Ni2Si (Pnma), (111) surface, outer planes as cut: Si/Ni/Ni/Ni at depths of 0.0/0.6/0.7/0.9 Å, axes: 5.0 × 3.7 × 7.0 Å
functional: RPBE//rev-vdW-DF2
remark: not checked against measurements
E$_{surf}$ (at mid-range chemical potentials): 2.07 J/m^2

surface reaction *HF → *F + *H on the Rh(111) surface already carrying 13.9 fluorine atoms per nm², periodic surface cell of 1.01 square nanometres
functional: harmonic transition-state theory on RPBE//rev-vdW-DF2
log10(reaction probability per collision from the gas) at 300 °C, site blocking by the layer ignored: -31.2

the gas-phase reaction Al(C2H5)2Cp → AlCp + CH3CH2CH2CH3
functional: ωB97M(2)//PBE0-D3(BJ)
remark: not checked against measurements
enthalpy of reaction at 298 K: 7.7 kJ mol⁻¹

monoclinic ZrO2 (P21/c), C on O's site next to a vacancy of O, charge -1, spin 1/2, on the O site with 4 Zr at a mean 2.21 Å and the O site with 3 Zr at a mean 2.09 Å, about C1 symmetry
functional: DD-PBE0 on HSE06 geometries
net spin magnetization summed over all C sites: 0.05 electrons
net spin magnetization summed over all O sites: 0.26 electrons
net spin magnetization summed over all Zr sites: 0.70 electrons

CoSi2 (Fm-3m), Ru on Co's site, rich limits set by the pure elements or spontaneous vacancies, ignoring other compounds
functional: RPBE on r²SCAN geometries
remark: not checked against measurements
dissolution energy of Ru from bulk Ru (Co-rich): 0.75 eV
dissolution energy of Ru from bulk Ru (Si-rich): -0.49 eV

pristine iridium (111) substrate, N atom (bonded to 2 C and Si; one of 3 alike) of intact adsorbed SiH(NMe2)3, θ = 0.98 nm⁻²
functional: PBEsol ΔSCF on r²SCAN+rVV10 geometries
remark: not checked against measurements; at best metastable, as a reacted form is lower
shift in nitrogen 1s binding energy from that of nitrogen bonded to 2 C and Si in tris(dimethylamino)silane vapour, on adding the work function of the surface without the adsorbate: 0.58 eV

amorphous InGaZnO4 (cooled at 270 K/ps), Zn atom (neighbours O at 1.92, 1.97 and 2.02 Å; nearest metal Zn at 2.79 Å; 2.13 Å from the defect) at an O vacancy (charge +1; the missing O was bonded to 1 In, 1 Ga and 2 Zn; nearest metals Ga at 1.8 Å, Zn at 2.1 Å, In at 2.3 Å, Zn at 2.7 Å and Ga at 3.5 Å)
functional: HSE06 on r²SCAN geometries
remark: a learned potential made the glass; it may ionize in a larger cell; this form is never the stable one in HSE06
s-like net spin within the atom's PAW radius: 0.032 electrons
α minus β p-electron population in the atom's PAW sphere: 0.033 electrons
d contribution to the atomic spin moment inside the PAW sphere: 0.005 electrons

gas-phase dissociative ionization e⁻ + GeH2(py) → GeH(py)⁺ + H + 2 e⁻, py: pyridine
functional: ωB97M-V//ωB97X-D3(BJ)
remark: not checked against measurements
thermodynamic threshold energy at 0 K: 8.67 eV

wurtzite Al$_{0.67}$Sc$_{0.33}$N with 16.7% Y on the cation sublattice, (0001) film, 0% epitaxial strain, one Al$_{24}$Sc$_{16}$Y$_8$N$_{48}$ SQS supercell, single-domain state
functional: r²SCAN+rVV10
remark: not checked against measurements
piezoelectric stress coefficient e$_{33}$: 2.94 C m⁻²
piezoelectric stress coefficient e$_{31}$: -0.83 C m⁻²
piezoelectric stress coefficient e$_{15}$: -0.24 C m⁻²
effective thin-film piezoelectric coefficient e$_{31}$,f: -3.10 C m⁻²

bare W(110), reaction AlEt3 → AlEt2* + Et* (AlEt3 = triethylaluminium), 1.13 nm² cell
functional: rev-vdW-DF2//r²SCAN+rVV10
remark: r2SCAN+rVV10 missed its lab check on barriers; a lower path may exist; a lower, reacted state exists; the saddle may be that of another motion
activation barrier from the adsorbed state: -0.01 eV

zinc blende Ge$_{0.5}$Si$_{0.5}$, Zn in an interstitial position, ordered approximant, zero net defect charge
functional: DFT (PBEsol)
remark: from a small supercell, whose images affect the defect strongly
on-site IFC of Zn (isotropic): 5.5 eV/Å²

Ge(NMe2)4 adsorbed on hydroxylated α-Al2O3(0001), with 15.3 bridging OH per nm², molecular adsorbate, areal density 0.73 nm⁻²
functional: RPBE-D3//r²SCAN+rVV10
remark: not checked against measurements
adsorption energy (negative if bound): -1.05 eV

the gas-phase reaction AlH(CH3)2 → AlH(CH2) + CH4
functional: transition-state theory on r²SCAN-D4//PBE0-D3(BJ) with Lindemann falloff
remark: the same calculation in ωB97M-V missed its lab check on main-group rates
log10 of the rate constant in s⁻¹ at 300 °C in 100 Pa of N$_2$: -14.8

SiMe3(NMe2) adsorbed on hydroxylated anatase TiO2(001), with 4.7 terminal OH per nm², coverage 0.78 per nm², reacted: SiC5H16N (with H from the surface, unbound)
functional: HSE06-D3//r²SCAN+rVV10
remark: not checked against measurements; the real surface's reconstruction is left out; other products may be lower
reactive adsorption energy relative to the gas-phase molecule (negative = exothermic): -1.38 eV

Si(110) whose outermost Si atoms each hold one H, reaction Si-H* + MoO2Cl2 → Si-MoO2Cl* + HCl (ligand exchange on a hydrogen-ended surface), 1.25 nm² simulation cell
functional: transition-state theory on HSE06-D3(BJ)//r²SCAN+rVV10 with a ωB97M-V cluster correction
remark: not checked against measurements
log rate (base 10, s⁻¹ per free site) with the gas at 1 Torr as the initial state, at 100 °C: -18.4
log rate (base 10, s⁻¹ per free site) with the gas at 1 Torr as the initial state, at 200 °C: -14.3
log rate (base 10, s⁻¹ per free site) with the gas at 1 Torr as the initial state, at 300 °C: -11.6
log rate (base 10, s⁻¹ per free site) with the gas at 1 Torr as the initial state, at 400 °C: -9.7
log10[k(100 °C)/s⁻¹], starting from the adsorbed state: -12.1
log10[k(200 °C)/s⁻¹], starting from the adsorbed state: -7.0

Fe_6 on clean TiN(100), minimum-energy configuration found, non-reacted with the surface
functional: r²SCAN+rVV10
remark: this method missed its lab check
E$_b$ = [n E$_{adatom}$/slab − E$_{cluster}$/slab − (n − 1) E$_{slab}$]/n: 0.91 eV
binding energy of one atom to the rest of the adsorbed cluster, relative to an isolated adatom (positive if bound): 0.96 eV
excess energy per atom relative to the bulk metal: 1.38 eV
average energy per atom needed to remove all atoms of the cluster from the surface to vacuum as free atoms: 3.50 eV
fragmentation energy into adsorbed clusters of 4 and 2 atoms: 1.68 eV
fragmentation energy into adsorbed clusters of 3 and 3 atoms: 2.59 eV